Calculated properties

formula; space group; case; theory; remark; result
α-beryllia; -; Ge atom occupying a Be lattice site; DD-RSH-CAM; -; "shortest Ge–O separation, defect charge +2 1.73 Å; Ge displacement from the ideal lattice site, charge state +2 0.03 Å; shortest Ge–O separation, defect charge 0 1.96 Å; Ge displacement from the ideal lattice site, charge state 0 0.07 Å; shortest Ge–O separation, defect charge -1 2.00 Å; Ge displacement from the ideal lattice site, charge state -1 0.28 Å"
tetragonal BTO; -; Ge atom occupying a Ti lattice site; r²SCAN; the perfect host is probably unstable at 0 K; "shortest Ge–O separation, defect charge +1 1.85 Å; Ge displacement from the ideal lattice site, charge state +1 0.14 Å; shortest Ge–O separation, defect charge 0 1.88 Å; Ge displacement from the ideal lattice site, charge state 0 0.04 Å"
tetragonal PbTiO3; P4mm; Ge on Ti's site; HSE06; this charge state isn't settled; "shortest Ge–O separation, defect charge 0 1.75 Å; Ge displacement from the ideal lattice site, charge state 0 0.03 Å; shortest Ge–O separation, defect charge -2 1.88 Å; Ge displacement from the ideal lattice site, charge state -2 0.19 Å"